Formula  Space group  Case  Functional  Defect formation energy [eV]
HfTa2NbC3  R3m  neutral Nb-on-Ta antisite (6-fold site), 28-atom cell, from the pure elements  PET-OMAD-S (machine-learned potential)  0.15
ordered Sn0.5Si0.5C  P3m1, No. 156  neutral carbon-site vacancy (site 4 of 6), relative to the pure elements, supercell of 36 atoms  MACE-MPA-0+D3(BJ) (machine-learned potential)  -0.87